Simulation summary

formula	theory	remark	adatom–surface atom exchange barrier, E_ex [eV]
single Nb adatom on the Al(100) surface	r²SCAN+rVV10	this method missed its lab check on barriers; the adatom is metastable, as it's lower once it enters or rearranges the surface; functionals disagree on its spin	0.258
W monomer on Cu(100) with a quarter of the first-layer atoms replaced by Ni	PBEsol	not checked against measurements; probably depends on the cell's size; functionals disagree on its spin; the added element's arrangement is assumed	0.454